Calculated properties

Calculations on Mg_Cu in stannite-type Cu2CdGeTe4 (1 of 8 replaced) with HSE06 hybrid DFT (remark: doubtful: it includes the strain energy of another functional's geometry) yield a substitution energy of -0.54 eV.
Calculations on Sc2HfZr3Zn6 (I4mm) with r2SCAN meta-GGA yield a ρ of 7.092 g/cm3, a nearest-neighbor distance averaged over all atoms of 2.855 Å, an a-axis lattice constant of 4.668 Å, a unit-cell edge length c of 20.08 Å, an average distance from Zr to its 8 nearest neighbors of 2.883 Å and an average distance from Hf to its 8 nearest neighbors of 2.868 Å.
With PET-OMAD-S (machine-learned potential), we obtain for V_Pd^0 (12-fold site) in Pd7AgSe2 (I4/mmm) (30-atom simulation cell, with respect to the elemental phases) a ΔE_f of 1.40 eV.
With r2SCAN+D3(BJ), we obtain for Hf3S2SeTe3 (R3) a mean atomic volume of 27.1 A^3/atom.